Simulation summary

Task: estimate the optB86b-vdW result for In2GaPSb2 (space group I-4m2) (+2% uniaxial strain along [001]).
Answer: lowest optical-branch frequency at the BZ center (negative for an imaginary mode) 39.48 cm-1

Q: What does GGA-PBE give for ordered Ta0.5Nb0.5N (space group P-6m2) (under biaxial strain of +2% in the (11-20) plane)?
A: The lowest optical-branch frequency at the BZ center (negative for an imaginary mode) is 129.8 cm-1.

Task: estimate the PET-OMAD-S (machine-learned potential) result for Pb3ZnSe4 (space group P3m1).
Answer: lowest optical-branch frequency at the BZ center (negative for an imaginary mode) -31.55 cm-1

Task: estimate the GGA-PBEsol result for L12 LaPd3.
Answer: lowest optical-branch frequency at the BZ center (negative for an imaginary mode) 103.1 cm-1